Relaxed structures from a DFT study of Mo on Al's site in InAlP2 (P-4m2)

They can include metastable forms and reference structures, such as a clean host or a free molecule. Learned potentials proposed many of the starting structures, and made any amorphous part.

A periodic cell (Al11In12MoP24, charge +3), relaxed in r2SCAN:
48
Lattice="-4.0164 -8.0328 -5.6938 4.0164 -8.0328 5.6938 -8.0328 4.0164 5.6938" pbc="T T T"
Al -6.092 -6.016 -2.794
Mo -2.013 -6.031 -2.827
P -6.03 -8.04 -1.573
P -2.005 -8.016 -1.597
P -2.02 -4.06 -1.589
P -6.023 -3.988 -1.551
P -2.019 -12.069 -1.54
In -4.083 -8.025 0.031
In -8.054 -4.082 -0.036
In -4.085 -4.031 0.06
P -3.999 -10.042 1.534
P -4.017 -1.995 1.542
P 0.062 -14.063 1.62
P -0.015 -10.047 1.56
P -8.033 -6.029 1.552
P -4.011 -6.037 1.563
P -0.013 -6.039 1.573
P -8.108 -1.991 1.62
P -0.024 -2.02 1.558
Al -6.017 -10.026 2.81
Al -2.025 -10.019 2.85
Al -10.045 -6.094 2.8
Al -6.024 -6.024 2.839
Al -2.02 -6.026 2.872
Al -5.968 -2.006 2.898
Al -2.029 -2.026 2.861
P -6.012 -12.027 4.113
P -6.014 -8.039 4.121
P -6.02 -4.027 4.128
P -2.011 -4.022 4.141
P -6.025 0.02 4.127
P -1.997 -8.041 4.157
P 2.002 -8.017 4.158
In -8.009 -7.967 5.635
In -4.02 -7.942 5.646
In -8.007 3.937 5.64
In 0 -8.016 5.707
In -7.965 -4.003 5.718
In -4.006 -4 5.687
In -0.015 -4.013 5.692
In -7.967 -0.029 5.729
In -4.017 -0.01 5.682
P 0.007 -6.011 7.238
P -4.017 -2.003 7.237
P -4.011 -6.011 7.263
Al -6.023 -5.96 8.502
Al -1.989 -6.013 8.533
Al -6.009 -2.01 8.528

A periodic cell (Al11In12MoP24, charge +1, atomic moments summing to 1.7 μB), relaxed in r2SCAN:
48
Lattice="-4.0164 -8.0328 -5.6938 4.0164 -8.0328 5.6938 -8.0328 4.0164 5.6938" pbc="T T T"
Al -6.055 -6.025 -2.819
Mo -2.01 -6.028 -2.838
P -2.014 -12.057 -1.55
P -6.035 -8.041 -1.557
P -2.018 -8.046 -1.557
P -6.026 -4.006 -1.552
P -2.017 -4.006 -1.558
In -4.053 -8.032 0.019
In -8.039 -4.042 -0.012
In -4.048 -4.021 0.028
P -4.011 -10.044 1.546
P -0.01 -10.038 1.549
P 0 -14.052 1.558
P -8.028 -6.027 1.552
P -4.013 -6.028 1.557
P -0.007 -6.027 1.557
P -8.039 -2.001 1.559
P -4.021 -2.002 1.55
P -0.017 -2.011 1.554
Al -6.022 -10.035 2.835
Al -2.015 -10.035 2.847
Al -10.042 -6.057 2.814
Al -6.022 -6.026 2.847
Al -2.012 -6.028 2.858
Al -6.002 -2.007 2.877
Al -2.019 -2.016 2.854
P -6.019 -12.041 4.131
P -6.019 -8.034 4.134
P -2.005 -8.04 4.145
P 2.005 -8.026 4.146
P -6.017 -4.023 4.139
P -2.007 -4.02 4.138
P -6.019 0.009 4.141
In -8.024 -8.003 5.667
In -4.017 -7.992 5.679
In 0 -8.028 5.698
In -8.003 -4.008 5.701
In -4.006 -4.007 5.693
In -0.005 -4.017 5.693
In -8.007 -0.006 5.707
In -4.015 -0.004 5.699
In -8.021 3.987 5.67
P -4.006 -6.01 7.249
P 0.003 -6.021 7.242
P -4.016 -2.006 7.246
Al -6.022 -5.993 8.509
Al -1.999 -6.021 8.542
Al -6.022 -2.01 8.529

A periodic cell (Al11In12MoP24, charge -1), relaxed in r2SCAN:
48
Lattice="-4.0164 -8.0328 -5.6938 4.0164 -8.0328 5.6938 -8.0328 4.0164 5.6938" pbc="T T T"
Al -6.025 -6.024 -2.871
P -2.016 -12.036 -1.57
P -6.034 -8.026 -1.553
P -2.013 -7.997 -1.583
P -6.018 -4.021 -1.574
P -2.011 -4.026 -1.586
In -4.019 -12.037 -0.01
In -0.012 -12.048 -0.012
In -8.036 -8.013 0.001
In -4.004 -8.031 -0.011
In -0.02 -8.029 -0.016
In -8.009 -3.988 -0.006
In -3.999 -3.996 -0.016
In -0.021 -3.982 -0.013
P 0.013 -14.043 1.546
P -0.002 -10.032 1.535
P -8.029 -6.007 1.545
P -4.018 -6.013 1.539
P 0.004 -6.008 1.535
P -0.003 -1.984 1.549
P -4.023 -10.035 1.554
P -8.045 -1.99 1.556
P -4.013 -1.994 1.55
Al -2.003 -10.043 2.835
Al 2.001 -10.035 2.838
Al -10.041 -6.005 2.842
Al -6.019 -6.012 2.839
Al -2.004 -6.014 2.826
Al 1.997 -6.013 2.834
Mo -10.038 -2 2.836
Al -6.023 -1.992 2.837
Al -2.004 -1.992 2.841
Al -6.027 -10.032 2.857
P -6.018 -12.047 4.139
P -6.019 -8.016 4.136
P -2.006 -8.026 4.116
P 2.001 -8.024 4.123
P -6.023 -4.004 4.135
P -2.013 -4.007 4.128
P -6.026 0.016 4.141
In -8.04 -12.024 5.679
In -4.003 -8.027 5.692
In -0.002 -8.028 5.681
In -4.021 -4.002 5.691
P -4.015 -6.006 7.239
P -0.009 -6.016 7.23
P -4.016 -1.993 7.248
Al -2.011 -6.014 8.537

A periodic cell (Al11In12MoP24, charge -1, atomic moments summing to 1.5 μB), relaxed in r2SCAN:
48
Lattice="-4.0164 -8.0328 -5.6938 4.0164 -8.0328 5.6938 -8.0328 4.0164 5.6938" pbc="T T T"
Al -2.001 -10.018 -2.828
Al -6.111 -6.033 -2.839
P -2.019 -12.048 -1.55
P -2.012 -7.955 -1.613
P -2.013 -4.092 -1.621
P -6.03 -4.022 -1.554
P -6.035 -8.037 -1.539
In -4.02 -12.052 0.014
In -0.019 -12.058 0.011
In -8.031 -8.024 0.027
In -3.983 -8.028 -0.023
In -0.029 -8.024 -0.03
In -8.011 -4.004 0.024
In -3.982 -4.034 -0.023
In -0.036 -4.014 -0.027
In -0.029 0.003 0.013
P -0.025 -10.034 1.538
P 0.006 -6.021 1.542
P -3.945 -2.018 1.541
P -0.132 -14.06 1.564
P -4.032 -10.036 1.557
P -8.015 -6.02 1.573
P -4.01 -6.03 1.558
P -7.904 -1.995 1.571
P 0.02 -2.011 1.551
Mo -10.041 -2.01 2.674
Al -2.021 -10.052 2.844
Al -1.997 -6.023 2.84
Al 1.997 -6.026 2.849
Al -5.928 -2.002 2.849
Al 1.976 -10.061 2.855
Al -6.025 -10.04 2.875
Al -6.005 -6.022 2.865
Al -1.969 -2.003 2.853
P -2.004 -8.035 4.13
P 1.993 -8.038 4.134
P -6.008 -4.01 4.149
P -2.004 -4.017 4.144
P -6.031 -12.045 4.173
P -6.018 -8.032 4.169
P -6.012 0.001 4.158
In -3.99 -8.024 5.713
In -0.002 -8.036 5.701
In -4.012 -4.011 5.708
P -4.039 -6.009 7.26
P -0.072 -6.027 7.251
P -4.014 -2.005 7.268
Al -2.048 -6.022 8.569

A periodic cell (Al11In12MoP24, charge -3), relaxed in r2SCAN with forces of up to 0.15 eV/Å left:
48
Lattice="-4.0164 -8.0328 -5.6938 4.0164 -8.0328 5.6938 -8.0328 4.0164 5.6938" pbc="T T T"
Al -5.989 -6.057 -2.901
Al -2.017 -9.988 -2.828
P -2.005 -7.897 -1.685
P -2.018 -4.163 -1.698
P -2.056 -12.038 -1.571
P -6.023 -4.077 -1.579
P -6.009 -8.029 -1.53
In -0.095 -3.987 -0.059
In -0.073 -16.003 0.021
In -0.075 -12.127 0.023
In -3.926 -8.064 -0.03
In -8.023 -8.029 0.017
In -0.093 -8.044 -0.04
In -8.043 -4.058 -0.034
In -3.948 -4.01 -0.046
P -7.759 -2.034 1.435
P -0.041 -10.057 1.527
P -0.013 -6.013 1.524
P 0.014 -1.998 1.542
P 0.084 -14.061 1.619
P -4.052 -10.069 1.591
P -8.027 -6.032 1.566
P -4.013 -6.036 1.55
P -3.943 -2.022 1.596
Mo -9.807 -2.021 2.619
Al -2.009 -6.029 2.831
Al 1.96 -6.034 2.848
Al -6.048 -10.066 2.877
Al -2.029 -10.084 2.858
Al 1.955 -10.107 2.856
Al -6.004 -6.03 2.851
Al -5.93 -2.019 2.885
Al -1.955 -1.994 2.871
P -6.073 -12.086 4.143
P 1.949 -8.065 4.121
P -6.078 -8.042 4.132
P -2.042 -8.042 4.121
P -6.025 -4.028 4.162
P -2.016 -4.025 4.153
P -6.022 -0.009 4.164
In -0.048 -8.081 5.702
In -4.08 -8.041 5.694
In -4.031 -4.036 5.716
In -0.017 -4.037 5.72
P -0.032 -6.057 7.25
P -4.048 -6.04 7.251
P -4.038 -2.018 7.266
Al -2.038 -6.049 8.549

A periodic cell (Al11In12MoP24, charge -3, atomic moments summing to 0.9 μB), relaxed in r2SCAN with forces of up to 0.14 eV/Å left:
48
Lattice="-4.0164 -8.0328 -5.6938 4.0164 -8.0328 5.6938 -8.0328 4.0164 5.6938" pbc="T T T"
Al -6.032 -6.039 -2.872
Al -2.012 -9.978 -2.817
P -2.038 -12.028 -1.574
P -2 -7.927 -1.605
P -5.986 -4.051 -1.568
P -1.993 -4.113 -1.611
P -6.022 -8.019 -1.524
In -0.026 -16.032 -0.003
In -4.019 -12.053 0.016
In -0.037 -12.087 -0.002
In -8.04 -8.016 0.015
In -3.949 -8.04 -0.008
In -0.064 -8.035 0.003
In -7.986 -3.986 -0.009
In -3.94 -4.006 -0.01
In -0.057 -3.965 -0.003
P -0.043 -14.061 1.544
P -0.004 -10.064 1.54
P 0.003 -6.001 1.55
P -7.98 -2.006 1.549
P -4.024 -10.054 1.585
P -8.03 -6.007 1.561
P -4.014 -6.025 1.569
P -3.977 -2.001 1.586
P 0.012 -1.965 1.573
Mo -10.03 -2.01 2.733
Al -1.992 -10.072 2.848
Al -1.994 -6.02 2.839
Al -6.005 -1.999 2.84
Al -6.028 -10.053 2.876
Al 1.984 -10.101 2.863
Al -6.019 -6.018 2.858
Al 1.981 -6.025 2.858
Al -1.98 -1.983 2.867
P 1.984 -8.057 4.116
P -6.033 -8.033 4.148
P -1.988 -8.04 4.113
P -2.014 -4.01 4.149
P -6.027 -12.063 4.154
P -6.041 -4.006 4.153
P -6.035 0.002 4.158
In -3.998 -8.066 5.691
In 0 -8.049 5.702
In -4.037 -4.017 5.705
P -4.037 -6.033 7.243
P -0.041 -6.034 7.253
P -4.023 -2.004 7.271
Al -2.041 -6.029 8.55

A periodic cell (Al11In12MoP24, charge -2, atomic moments summing to 0.6 μB), relaxed in r2SCAN with forces of up to 0.17 eV/Å left:
48
Lattice="-4.0164 -8.0328 -5.6938 4.0164 -8.0328 5.6938 -8.0328 4.0164 5.6938" pbc="T T T"
Al -6.052 -6.034 -2.874
Al -2.004 -9.995 -2.829
P -2.031 -12.031 -1.568
P -2.011 -7.934 -1.633
P -2.013 -4.095 -1.642
P -6.018 -4.037 -1.576
P -6.03 -8.026 -1.542
In -0.048 -12.064 0.017
In -4.021 -12.047 0.01
In -8.035 -8.014 0.013
In -3.966 -8.037 -0.031
In -0.053 -8.027 -0.038
In -7.997 -3.998 0.003
In -3.965 -4.011 -0.036
In -0.057 -3.98 -0.042
P -0.02 -10.026 1.538
P -4.012 -6.024 1.547
P 0.001 -6.004 1.527
P -7.926 -2 1.549
P -0.046 -14.049 1.569
P -4.038 -10.041 1.569
P -8.017 -6.014 1.562
P -3.957 -2.008 1.558
P 0.018 -1.994 1.553
Mo -10.001 -2.004 2.712
Al -2.016 -10.056 2.842
Al -1.999 -6.013 2.827
Al 1.98 -6.016 2.841
Al -5.961 -1.998 2.834
Al 1.976 -10.063 2.859
Al -6.032 -10.038 2.879
Al -6.005 -6.019 2.856
Al -1.969 -1.99 2.853
P -2.007 -8.027 4.116
P 1.984 -8.033 4.124
P -6.018 -4.003 4.14
P -2.011 -4.009 4.144
P -6.021 0.005 4.149
P -6.037 -12.048 4.167
P -6.034 -8.024 4.165
In -4 -8.035 5.708
In -0.012 -8.039 5.698
In 3.973 -8 5.709
In -4.027 -4.011 5.705
P -0.052 -6.024 7.248
P -4.037 -6.011 7.253
P -4.022 -1.998 7.263
Al -2.04 -6.016 8.562

A periodic cell (Al11In12MoP24, charge -2, atomic moments summing to 2 μB), relaxed in r2SCAN:
48
Lattice="-4.0164 -8.0328 -5.6938 4.0164 -8.0328 5.6938 -8.0328 4.0164 5.6938" pbc="T T T"
Al -6.054 -6.029 -2.866
Al -2.011 -9.956 -2.817
P -2.039 -12.017 -1.585
P -2.006 -7.905 -1.585
P -1.993 -4.109 -1.609
P -5.989 -4.03 -1.564
P -6.011 -8.012 -1.523
In -0.026 -12.068 -0.027
In -4.013 -12.044 0.011
In -8.035 -8 0.01
In -3.952 -8.024 0.007
In -0.055 -8.022 0.002
In -8.007 -3.983 -0.019
In -3.945 -4.01 -0.011
In -0.049 -3.974 -0.003
P -0.103 -14.054 1.492
P -0.011 -10.063 1.527
P 0 -6 1.544
P -7.925 -1.984 1.506
P -4.023 -10.048 1.578
P -8.033 -5.99 1.557
P -4.012 -6.009 1.572
P -3.958 -1.992 1.566
P 0.021 -1.961 1.558
Mo -10.041 -1.999 2.659
Al -1.994 -10.056 2.842
Al 1.977 -10.098 2.849
Al -1.991 -6.007 2.839
Al 1.982 -6.013 2.849
Al -5.976 -1.988 2.836
Al -6.031 -10.039 2.857
Al -6.023 -6 2.853
Al -1.967 -1.974 2.859
P -6.033 -12.048 4.14
P -6.032 -8.022 4.13
P -1.984 -8.025 4.11
P 1.978 -8.049 4.097
P -2.007 -3.998 4.147
P -6.039 -3.993 4.151
P -6.031 0.014 4.153
In -4.004 -8.035 5.67
In 0.006 -8.034 5.693
In 3.983 -8.013 5.666
In -4.031 -4.002 5.697
P -4.043 -6.019 7.232
P -0.05 -6.024 7.247
P -4.026 -1.989 7.256
Al -2.047 -6.021 8.541

A periodic cell (Al11In12MoP24, atomic moments summing to 0.8 μB), relaxed in r2SCAN:
48
Lattice="-4.0164 -8.0328 -5.6938 4.0164 -8.0328 5.6938 -8.0328 4.0164 5.6938" pbc="T T T"
Al -6.038 -6.026 -2.845
P -2.007 -12.056 -1.558
P -6.028 -8.035 -1.551
P -2.012 -8.023 -1.567
P -6.019 -4.014 -1.556
P -2.008 -4.017 -1.57
In -8.029 -8.028 0.006
In -4.021 -8.034 0.006
In -8.025 -4.019 -0.006
In -4.016 -4.017 0.008
P -4.01 -10.045 1.549
P -0.004 -10.041 1.536
P 0.004 -6.021 1.547
P -4.003 -2.003 1.548
P 0.005 -14.054 1.552
P -8.023 -6.02 1.551
P -4.01 -6.025 1.551
P -8.031 -2.001 1.56
P -0.002 -1.999 1.552
Al -6.018 -10.039 2.843
Al -2.003 -10.043 2.841
Al -10.036 -6.033 2.834
Al -6.016 -6.022 2.844
Al -2.002 -6.025 2.844
Mo -10.037 -2.007 2.842
Al -2.002 -2.006 2.849
Al -6.002 -2.004 2.853
P -6.015 -12.049 4.133
P -6.013 -8.032 4.133
P -1.999 -8.037 4.133
P 2.01 -8.028 4.133
P -6.016 -4.018 4.138
P -2.003 -4.017 4.134
P -6.017 0.007 4.144
In -8.025 -8.026 5.673
In -4.006 -8.019 5.685
In 0.008 -8.031 5.69
In -8.024 -4.01 5.689
In -4.009 -4.011 5.691
In 0.003 -4.018 5.689
In -8.027 0.008 5.696
P -4.008 -6.015 7.241
P -0.004 -6.024 7.238
P -4.01 -2.005 7.246
Al -6.025 -6.011 8.521
Al -2.004 -6.025 8.539
Al -6.021 -2.009 8.529
In -4.008 -4.022 11.368

A periodic cell (Al11In12MoP24, atomic moments summing to 2.3 μB), relaxed in r2SCAN:
48
Lattice="-4.0164 -8.0328 -5.6938 4.0164 -8.0328 5.6938 -8.0328 4.0164 5.6938" pbc="T T T"
Al -6.13 -6.03 -2.831
P -6.043 -8.041 -1.553
P -2.016 -8.017 -1.577
P -6.042 -4.014 -1.555
P -2.01 -4.037 -1.581
P -2.019 -12.053 -1.548
In -0.013 -12.049 0.007
In -8.027 -8.03 0.023
In -4.027 -8.035 -0.013
In -8.023 -4.005 0.023
In -4.02 -4.03 -0.014
In -0.019 -0.001 0.01
P -0.023 -10.032 1.545
P -4.01 -6.033 1.546
P 0 -6.027 1.538
P -3.949 -2.014 1.532
P 0.018 -2.019 1.545
P -0.133 -14.056 1.584
P -4.031 -10.038 1.552
P -8.013 -6.021 1.565
P -7.901 -1.991 1.588
Mo -10.04 -2.012 2.725
Al -2.025 -10.042 2.844
Al 1.987 -10.031 2.835
Al -10.03 -6.034 2.837
Al -2.003 -6.026 2.839
Al 2.001 -6.026 2.839
Al -1.975 -2.014 2.847
Al -6.027 -10.035 2.865
Al -6.005 -6.027 2.859
Al -5.914 -2.004 2.858
P -2.008 -8.035 4.133
P 1.995 -8.029 4.143
P -5.998 -4.016 4.141
P -2.003 -4.021 4.135
P -6.001 0.004 4.147
P -6.031 -12.035 4.17
P -6.019 -8.034 4.166
In -3.996 -8.016 5.706
In -0.008 -8.03 5.699
In -8.025 -4.012 5.667
In -4.002 -4.011 5.703
In -0.009 -4.017 5.701
In -8.024 -0.005 5.673
P -0.071 -6.021 7.245
P -4.033 -6.009 7.259
P -4.015 -2.007 7.261
Al -2.041 -6.013 8.567

A periodic cell (Al11In12MoP24, charge +2, atomic moments summing to 0.9 μB), relaxed in r2SCAN:
48
Lattice="-4.0164 -8.0328 -5.6938 4.0164 -8.0328 5.6938 -8.0328 4.0164 5.6938" pbc="T T T"
Al -6.074 -6.024 -2.797
Mo -2.017 -6.026 -2.841
P -2.017 -12.065 -1.551
P -6.029 -8.043 -1.553
P -2.013 -8.034 -1.594
P -2.022 -4.019 -1.59
P -6.02 -3.995 -1.543
In -4.059 -8.025 0.028
In -8.048 -4.052 -0.024
In -4.057 -4.025 0.05
P -4 -10.044 1.539
P -0.014 -10.049 1.546
P 0.013 -14.05 1.603
P -8.029 -6.021 1.551
P -4.012 -6.03 1.565
P -0.014 -6.034 1.563
P -8.064 -1.995 1.617
P -4.013 -1.998 1.552
P -0.023 -2.006 1.553
Al -6.019 -10.031 2.817
Al -2.016 -10.031 2.848
Al -10.044 -6.073 2.803
Al -6.023 -6.024 2.842
Al -2.017 -6.029 2.868
Al -5.982 -2.005 2.896
Al -2.02 -2.019 2.861
P -6.013 -12.033 4.117
P -6.018 -8.037 4.121
P 2 -8.023 4.148
P -6.02 -4.028 4.138
P -2.007 -4.021 4.14
P -6.022 0.016 4.142
P -1.997 -8.045 4.153
In -8.017 -7.994 5.643
In -4.021 -7.975 5.656
In 0.002 -8.022 5.707
In -7.992 -4.007 5.706
In -4.005 -4.009 5.688
In -0.007 -4.017 5.692
In -8 -0.016 5.716
In -4.016 -0.006 5.696
P 0.006 -6.015 7.244
P -4.018 -2.008 7.242
P -4.005 -6.019 7.252
Al -6.024 -5.98 8.498
Al -1.993 -6.021 8.538
Al -6.019 -2.012 8.527
In -3.999 -4.063 11.34

A periodic cell (Al23In24MoP48, charge +1, atomic moments summing to 1.6 μB), relaxed in r2SCAN:
96
Lattice="0 8.0328 11.3876 8.0328 -12.0491 0 8.0328 12.0491 0" pbc="T T T"
In 8.04 0.001 0.003
In 12.046 0.002 0.003
In 8.04 4.019 0.004
In 12.044 4.021 0.006
P 4.02 -2.009 1.55
P 8.032 -2.009 1.548
P 12.051 -2.008 1.547
P 4.024 6.025 1.546
P 8.028 10.044 1.546
P 8.04 -10.039 1.554
P 8.03 -6.025 1.55
P 3.994 2.01 1.569
P 8.029 2.011 1.551
P 12.048 2.01 1.551
P 8.033 6.026 1.55
P 12.049 6.028 1.552
Al 6.02 -6.018 2.846
Al 10.044 -5.998 2.82
Al 6.029 -2.012 2.846
Al 10.041 -2.009 2.839
Al 6.029 6.03 2.846
Al 10.039 6.029 2.844
Al 6.019 10.039 2.845
Al 10.04 10.018 2.82
Mo 1.993 2.014 2.863
Al 6.044 2.011 2.87
Al 10.037 2.011 2.851
Al 14.029 2.01 2.869
P 6.027 -4.015 4.142
P 10.044 -4.017 4.14
P 2.009 0.002 4.141
P 6.03 -0.003 4.14
P 10.043 -0.003 4.135
P 14.056 -0.002 4.141
P 2.014 4.021 4.146
P 6.03 4.022 4.143
P 10.043 4.023 4.141
P 14.058 4.022 4.141
P 6.027 8.035 4.14
P 10.042 8.038 4.143
In 8.034 -4.011 5.687
In 4.047 0.006 5.71
In 8.043 0.004 5.693
In 12.042 0.004 5.694
In 4.051 4.015 5.718
In 8.041 4.02 5.699
In 12.046 4.018 5.697
In 16.039 4.016 5.711
In 4.02 8.039 5.687
In 8.032 8.03 5.69
In 12.053 8.029 5.69
In 8.004 12.053 5.715
P 8.035 -6.017 7.24
P 8.032 -2.007 7.238
P 8.031 2.008 7.243
P 12.051 2.009 7.242
P 4.017 6.034 7.241
P 8.032 6.029 7.245
P 12.049 6.026 7.243
P 4.019 10.041 7.239
P 8.035 10.034 7.244
P 12.047 10.04 7.238
P 4.017 2.006 7.254
P 8.032 14.059 7.252
Al 6.028 -2.004 8.536
Al 10.04 -2.007 8.525
Al 6.031 2.012 8.549
Al 10.04 2.015 8.533
Al 2.009 6.02 8.535
Al 6.025 6.024 8.543
Al 10.04 6.027 8.541
Al 14.055 6.021 8.539
Al 6.021 10.041 8.538
Al 10.041 10.043 8.542
Al 6.016 14.059 8.546
Al 10.039 14.059 8.55
P 6.02 -0.004 9.842
P 10.043 -0.002 9.824
P 2.01 4.021 9.835
P 6.025 4.019 9.839
P 10.041 4.017 9.833
P 14.061 4.017 9.838
P 2.011 8.036 9.824
P 6.027 8.037 9.843
P 10.044 8.036 9.834
P 14.055 8.04 9.834
P 6.031 12.044 9.839
P 10.043 12.049 9.835
In 8.042 0.03 11.367
In 4.017 4.012 11.384
In 8.036 4.022 11.383
In 12.048 4.023 11.381
In 0.007 8.009 11.364
In 4.01 8.008 11.372
In 4.011 12.074 11.368
In 8.035 16.061 11.385

A periodic cell (Al23In24MoP48, charge -1), relaxed in r2SCAN:
96
Lattice="0 8.0328 11.3876 8.0328 -12.0491 0 8.0328 12.0491 0" pbc="T T T"
In 8.032 -12.031 0.005
In 8.031 -8.047 0.005
In 8.033 -4.021 0.003
In 12.054 -4.022 0.001
In 4.031 0.017 0.012
In 8.035 0.004 0
In 12.055 0.004 0
In 4.038 3.995 0.007
In 8.033 8.039 -0.001
P 8.035 -2.007 1.55
P 12.051 -2.008 1.548
P 8.03 2.011 1.548
P 4.02 6.027 1.547
P 8.034 6.022 1.544
P 12.052 6.025 1.544
P 8.033 10.04 1.55
P 8.039 -10.038 1.573
P 8.035 -6.023 1.553
P 4.017 -2.014 1.553
P 3.986 2.008 1.579
P 12.037 2.01 1.551
Al 6.026 -6.029 2.846
Al 6.022 -2.005 2.848
Al 10.041 -2.004 2.849
Mo 1.994 2.009 2.848
Al 6.014 2.009 2.835
Al 10.033 2.008 2.842
Al 14.048 2.008 2.839
Al 6.023 6.021 2.845
Al 10.041 6.02 2.842
Al 6.027 10.046 2.848
Al 10.048 -6.022 2.853
Al 10.042 10.04 2.855
P 6.028 -4.017 4.141
P 10.044 -4.008 4.144
P 2.012 0.019 4.117
P 6.03 0.002 4.141
P 10.045 0.003 4.146
P 14.062 0.002 4.143
P 2.019 3.999 4.113
P 6.029 4.016 4.14
P 10.046 4.014 4.139
P 14.062 4.015 4.141
P 6.026 8.032 4.141
P 10.041 8.022 4.141
In 8.036 -4.017 5.698
In 3.999 -0.003 5.684
In 8.029 -0.001 5.693
In 12.061 -0.001 5.694
In 0.032 4.031 5.681
In 3.999 4.034 5.686
In 8.032 4.016 5.688
In 12.059 4.017 5.687
In 4.019 8.034 5.698
In 8.034 8.03 5.695
In 12.05 8.032 5.692
In 8.059 12.042 5.693
P 8.036 -2.007 7.247
P 4.015 2.012 7.235
P 8.034 2.009 7.244
P 12.048 2.012 7.241
P 8.037 6.02 7.244
P 12.048 6.022 7.243
P 4.016 10.042 7.248
P 12.051 10.036 7.244
P 8.033 14.066 7.235
P 8.034 -6.018 7.255
P 4.019 6.034 7.258
P 8.032 10.028 7.251
Al 6.023 -2.009 8.54
Al 6.016 2.01 8.531
Al 10.042 2 8.544
Al 6.027 6.028 8.542
Al 10.042 6.022 8.541
Al 14.056 6.025 8.539
Al 6.028 10.037 8.539
Al 10.041 10.038 8.539
Al 6.033 14.061 8.525
Al 10.039 14.062 8.528
Al 10.042 -2.008 8.551
Al 2.009 6.037 8.551
P 6.023 0.004 9.826
P 10.048 0.001 9.841
P 2.01 4.017 9.834
P 6.029 4.016 9.831
P 10.043 4.014 9.835
P 14.058 4.015 9.829
P 2.015 8.036 9.844
P 6.034 8.031 9.832
P 10.046 8.03 9.836
P 14.056 8.031 9.828
P 6.034 12.055 9.815
P 10.044 12.051 9.828
In 4.019 4.024 11.385
In 8.032 12.048 11.378
In 12.051 12.048 11.382

A periodic cell (Al23In24MoP48, atomic moments summing to 0.8 μB), relaxed in r2SCAN:
96
Lattice="0 8.0328 11.3876 8.0328 -12.0491 0 8.0328 12.0491 0" pbc="T T T"
In 4.018 -4.013 0.002
In 8.031 -4.016 0
In 12.05 -4.014 0.001
In 4.023 0 -0.001
In 8.036 0.006 0.001
In 12.05 0.004 -0.001
In 12.049 4.015 0.002
In 8.032 8.033 0
P 8.041 -10.042 1.545
P 8.034 -2.006 1.547
P 12.047 -2.004 1.548
P 4.017 6.023 1.547
P 8.031 6.022 1.547
P 12.046 6.025 1.547
P 8.029 10.042 1.549
P 8.033 -6.023 1.554
P 4.017 -2.006 1.555
P 3.975 2.008 1.575
P 8.029 2.012 1.553
P 12.05 2.008 1.554
Al 6.021 -6.023 2.843
Al 10.044 -6.016 2.84
Al 6.026 -2.009 2.845
Al 10.039 -2.008 2.846
Al 6.021 2.01 2.844
Al 10.038 2.009 2.846
Al 6.023 6.025 2.844
Al 10.037 6.027 2.844
Al 6.021 10.043 2.846
Al 10.039 10.031 2.838
Mo 1.979 2.011 2.862
Al 14.05 2.008 2.851
P 6.027 -4.017 4.141
P 10.042 -4.016 4.145
P 2.014 0.009 4.134
P 6.026 0.002 4.134
P 10.041 0 4.142
P 14.06 0.001 4.14
P 2.026 4.008 4.138
P 6.029 4.016 4.134
P 10.043 4.019 4.139
P 14.055 4.019 4.135
P 6.026 8.033 4.138
P 10.038 8.034 4.145
In 8.031 -8.023 5.689
In 8.032 -4.018 5.695
In 4.026 -0.002 5.698
In 8.03 0.001 5.692
In 12.052 0.003 5.692
In 4.031 4.036 5.703
In 8.033 4.018 5.69
In 12.051 4.018 5.69
In 4.02 8.034 5.693
In 8.028 8.03 5.694
In 12.05 8.032 5.692
In 8.032 12.039 5.703
P 8.038 -2.009 7.242
P 4.012 2.011 7.239
P 8.033 2.01 7.242
P 12.046 2.012 7.242
P 8.034 6.023 7.245
P 12.046 6.024 7.242
P 4.013 10.042 7.24
P 12.044 10.036 7.245
P 8.034 14.065 7.233
P 8.037 -6.023 7.25
P 4.015 6.038 7.258
P 8.029 10.027 7.253
Al 6.025 -2.006 8.533
Al 10.042 -2.007 8.544
Al 6.021 2.01 8.535
Al 10.039 2.007 8.542
Al 6.026 6.028 8.544
Al 10.039 6.025 8.542
Al 14.054 6.02 8.537
Al 6.019 10.04 8.538
Al 10.038 10.043 8.544
Al 6.027 14.062 8.528
Al 10.037 14.058 8.536
Al 2.008 6.027 8.551
P 6.019 0 9.83
P 10.049 0.001 9.84
P 2.01 4.013 9.837
P 6.025 4.016 9.833
P 10.041 4.016 9.837
P 14.057 4.014 9.834
P 2.011 8.036 9.84
P 6.032 8.036 9.835
P 10.044 8.034 9.835
P 14.048 8.033 9.82
P 6.034 12.055 9.819
P 10.043 12.053 9.836
In 8.032 0.011 11.378
In 16.057 8.027 11.372
In 4.034 12.046 11.385
In 8.032 12.049 11.385
